According to r2SCAN-D4/SMD//B3LYP-D4, Ge-Ge scission by HF₂⁻(aq) (Ge model cluster: GeH₂(OH)-GeH₃) (3 extra explicit H2O, [etchant] = 1 M, associative alternative to the lowest pathway found) (remark: this method missed its lab check; ωB97M-V's barriers for Ge and SiGe are far above those from measured etch rates) has a Gibbs energy of activation at 25 °C taken as the largest increase from the reactants or any preceding minimum of 118.6 kJ mol⁻¹. According to LC-ωPBE-D3(BJ)/SMD//B3LYP-D4, the aqueous cleavage of the Si-O bond of SiF3-OSi(OH)F2 (a cluster model of SiO2) by HF with H3O⁺ (3 further explicit waters, etchant at 1 mol/L, its parts already together, an alternative to the lowest path found, associative path) (remark: this method missed its lab check) has a Gibbs energy of activation at 25 °C taken as the largest increase from the reactants or any preceding minimum of 44.7 kJ mol⁻¹. At the r2SCAN-D4/SMD//B3LYP-D4 level, the aqueous oxidation of the Si-Ge bond of Si(OSiH3)3-GeH3 (a cluster model of SiGe under its native oxide) by peracetic acid (3 further explicit waters, etchant at 1 mol/L, multistep oxidation) (remark: this method missed its lab check; ωB97M-V's barriers for Ge and SiGe are far above those from measured etch rates) shows a Gibbs energy of activation at 25 °C taken as the largest increase from the reactants or any preceding minimum of 59.1 kJ mol⁻¹ and a log10 of the reaction rate per bond in 1/s from the Eyring equation at 25 °C with 1 M etchant of 2.4. According to PBE0-D3(BJ)/SMD//B3LYP-D4, the silicon nitride wet-etch step in which H2O cleaves the Si-N bond of the model cluster SiF₃-N(SiH₃)₂ in aqueous solution (pure water, 3 explicit water molecules added, via the associative pathway) (remark: this method missed its lab check; ωB97M-V's Si-N barriers are far below those from measured etch rates) has a Gibbs energy of activation at 25 °C taken as the largest increase from the reactants or any preceding minimum of 36.0 kJ mol⁻¹ and a log10 of the Eyring rate constant per bond (s⁻¹) in pure water at 25 °C of 6.5.